Calculated properties

Formula & Symmetry & Functional & Result \\
\hline
Ga5 Gd3 Ni1 & P$\bar{6}$2m & r2SCAN meta-GGA & electrons per atom (filled shells, Gd 5d) 2.2; band centre from the Fermi level (filled shells, Gd 5d) -2.36 eV; electrons per atom (filled shells, Gd 4f) 7.0; band centre from the Fermi level (filled shells, Gd 4f) -5.17 eV; electrons per atom (filled shells, Ni 3d) 8.8; band centre from the Fermi level (filled shells, Ni 3d) -2.07 eV \\
Ag1 F6 K2 Rb3 & C2/m & r2SCAN meta-GGA & electrons per atom (filled shells, Rb 4p) 6.0; band centre from the valence band top (filled shells, Rb 4p) -9.16 eV; electrons per atom (filled shells, K 3p) 6.0; band centre from the valence band top (filled shells, K 3p) -11.46 eV; electrons per atom (filled shells, Ag 4d) 10; band centre from the valence band top (filled shells, Ag 4d) -0.77 eV \\
Am2 K3 O6 Sr1 & C2/m & r2SCAN meta-GGA & electrons per atom (filled shells, K 3p) 5.9; band centre from the Fermi level (filled shells, K 3p) -14.57 eV; electrons per atom (filled shells, Am 6d) 1.3; band centre from the Fermi level (filled shells, Am 6d) -3.92 eV; electrons per atom (filled shells, Am 5f) 6.1; band centre from the Fermi level (filled shells, Am 5f) -1.41 eV \\
Co1 P1 Pt1 & F$\bar{4}$3m & r2SCAN meta-GGA & electrons per atom (filled shells, Co 3d) 7.9; band centre from the Fermi level (filled shells, Co 3d) -2.05 eV; electrons per atom (filled shells, Pt 5d) 8.7; band centre from the Fermi level (filled shells, Pt 5d) -4.77 eV; electrons per atom (filled shells, P 3p) 3.7; band centre from the Fermi level (filled shells, P 3p) -6.25 eV \\
C$_{10}$H$_8$CaO$_{11}$Zn & P2/c & r2SCAN+rVV10 & electrons per atom (filled shells, O 2p) 4.8; band centre from the valence band top (filled shells, O 2p) -3.28 eV \\
As1 Sb1 Sr1 & Pm & r2SCAN+rVV10 & electrons per atom (filled shells, Sb 5s) 1.8; band centre from the Fermi level (filled shells, Sb 5s) -9.56 eV; electrons per atom (filled shells, Sb 5p) 3.7; band centre from the Fermi level (filled shells, Sb 5p) -3.03 eV; electrons per atom (filled shells, As 4s) 1.8; band centre from the Fermi level (filled shells, As 4s) -11.02 eV \\
Mn5Sb4 & I4/m & r2SCAN meta-GGA & electrons per atom (filled shells, Mn 3d) 5.6; band centre from the Fermi level (filled shells, Mn 3d) -3.48 eV; electrons per atom (filled shells, Sb 5s) 1.8; band centre from the Fermi level (filled shells, Sb 5s) -9.58 eV; electrons per atom (filled shells, Sb 5p) 3.9; band centre from the Fermi level (filled shells, Sb 5p) -3.05 eV \\
Ba1 Cu3 In2 & Cmcm & r2SCAN meta-GGA & electrons per atom (filled shells, Ba 5p) 6.0; band centre from the Fermi level (filled shells, Ba 5p) -13.77 eV; electrons per atom (filled shells, Cu 3d) 9.8; band centre from the Fermi level (filled shells, Cu 3d) -2.95 eV; electrons per atom (filled shells, In 5s) 1.3; band centre from the Fermi level (filled shells, In 5s) -5.77 eV \\
C1 Sn1 Ti2 Zr1 & P4/mmm & r2SCAN meta-GGA & electrons per atom (filled shells, Zr 4d) 3.2; band centre from the Fermi level (filled shells, Zr 4d) -2.65 eV; electrons per atom (filled shells, Ti 3d) 2.8; band centre from the Fermi level (filled shells, Ti 3d) -2.11 eV; electrons per atom (filled shells, Sn 5s) 1.3; band centre from the Fermi level (filled shells, Sn 5s) -8.50 eV \\
Ag1 F6 In1 & R$\bar{3}$ & r2SCAN meta-GGA & electrons per atom (filled shells, Ag 4d) 8.9; band centre from the valence band top (filled shells, Ag 4d) -3.34 eV; electrons per atom (filled shells, In 5s) 0.4; band centre from the valence band top (filled shells, In 5s) -4.90 eV; electrons per atom (filled shells, In 5p) 0.5; band centre from the valence band top (filled shells, In 5p) -3.17 eV \\
La12AgIn3 & P4/mmm & r2SCAN meta-GGA & electrons per atom (filled shells, In 5s) 1.2; band centre from the Fermi level (filled shells, In 5s) -5.15 eV; electrons per atom (filled shells, In 5p) 2.1; band centre from the Fermi level (filled shells, In 5p) -1.18 eV \\
Al1 Ge3 K1 O8 & Cm & r2SCAN meta-GGA & electrons per atom (filled shells, Ge 4p) 1.0; band centre from the valence band top (filled shells, Ge 4p) -4.66 eV; electrons per atom (filled shells, O 2p) 5.0; band centre from the valence band top (filled shells, O 2p) -2.71 eV \\